Calculated properties

GaSbSeTe2 [C2/m, monoclinic], lattice fixed to that of ScSbSeTe2 / r2SCAN+rVV10 / theoretical band-gap energy 0.0 eV
VHf2NbC4 [Cmmm], on the lattice of VTa2NbC4 / DFT-HSE06 / theoretical band-gap energy 0.0 eV